Computed values

formula	symmetry	case	method	remark	work function Φ [eV]
Mg4Ir2GeSi	P-6m2	(11-20) surface, 8.4 Å film	hybrid DFT (HSE06)	-	4.2
W4MoS6Te4	-	Br substituting for S (site 2 of 6) in a sheet, 1 in 18	DFT (PBEsol)	doubtful	3.5